First-principles data

With HSE06, we obtain for tetragonal LiBa4CuO4(CO3)2 [I-42m] a theoretical direct band gap of 3.43 eV and a theoretical SOC-corrected band gap of 2.69 eV.
With r2SCAN+rVV10, we obtain for orthorhombic Rb3InBi2 [Ibam] a theoretical direct band gap of 0.43 eV.
Calculations on monoclinic ordered Ba1.5Sr0.5MgSi2O7 [Cm] with HSE06 yield a theoretical direct band gap of 6.42 eV.
With HSE06, we obtain for trigonal BaZnO2 [P3121] a theoretical direct band gap of 3.96 eV and a theoretical SOC-corrected band gap of 3.93 eV.